We ran DFT-r2SCAN on a Ga atom (neighbours O at 1.85, 1.91 and 1.96 Å; H at 1.54 Å; nearest metal Zn at 3.19 Å; 1.54 Å from the defect) at interstitial H (charge -1; as H on metal; nearest metals Ga at 1.5 Å, Ga at 3.6 Å, Ga at 3.6 Å and Zn at 3.9 Å) in low-density amorphous InGaZnO4 (4.75 g/cm³) (remark: not checked against measurements; a learned potential made the glass; usually not the lowest form at this charge; without the cell's charged background, about 0.2 eV higher per unit of positive charge; with the core hole its sign may differ) and found that its initial-state Ga 1s core-level binding energy shift relative to the Ga average in the defect-free film is -0.09 eV and its Ga 1s binding energy shift without final-state effects, relative to the same atom in the absence of the defect is -0.48 eV.